{"compound": "the reaction NO* → N* + O* on Co(0001)", "method": "rev-vdW-DF2", "N-O separation at the saddle point for the dissociating bond [Å]": 1.62, "TS imaginary mode frequency with a frozen slab (absolute value) [cm^-1]": 523, "net adsorbate charge at the transition state from Bader analysis [e]": -1.19, "zero-point energy contribution to the forward activation barrier [eV]": -0.06}